We ran r²SCAN+rVV10 on SrTiO3 (110) (Pm-3m) with a PrCd (110) (Pm-3m) overlayer (remark: this method failed a lab check: work of separation) and found that its W_sep is 2.19 J m-2.

When Cu3Sn (001) (Pmmn) on a Ba2ZrO4 (001) (I4/mmm) substrate is calculated with r²SCAN+rVV10 with HSE06 band edges (remark: this method failed a lab check: a barrier's change between two metals on one substrate), the n-type barrier height is 1.24 eV and the p-type barrier height is 3.37 eV.